## α-Al2O3 in R-3c, Si on Al's site, charge -1
r2SCAN results
Si–O distance (4th nearest O atom): 2.37 Å
Si–O stretching force constant for the 4th nearest O atom: 1.2 eV/Å²
Si–O distance (5th nearest O atom): 2.40 Å
Si–O stretching force constant for the 5th nearest O atom: 0.6 eV/Å²
Si–O distance (6th nearest O atom): 2.43 Å
Si–O stretching force constant for the 6th nearest O atom: 1.2 eV/Å²

## indium gallium zinc oxide (ZnInGaO4) in No. 160, silicon incorporated on the zinc sublattice (SiZn), ordered structure, +2 charge state
HSE06 results
remark: its small supercell probably lowers the symmetry
d(Si–O) for the 3 closest O atoms: 1.66 Å
longitudinal force constant ΦL(Si–O) for the 3 O atoms nearest to Si: 18.3 eV/Å²
Si–O distance (4th nearest O atom): 1.68 Å
Si–O stretching force constant for the 4th nearest O atom: 15.7 eV/Å²
Si–O distance (5th nearest O atom): 2.66 Å
Si–O stretching force constant for the 5th nearest O atom: -2.3 eV/Å²

## monoclinic hafnium oxide, silicon incorporated on the hafnium sublattice (SiHf), in the q = -2 charge state
PBEsol results
Si–O distance (5th nearest O atom): 2.67 Å
Si–O stretching force constant for the 5th nearest O atom: -0.1 eV/Å²
Si–O distance (6th nearest O atom): 2.67 Å
Si–O stretching force constant for the 6th nearest O atom: 0.2 eV/Å²
Si–O distance (7th nearest O atom): 2.73 Å
Si–O stretching force constant for the 7th nearest O atom: 0.2 eV/Å²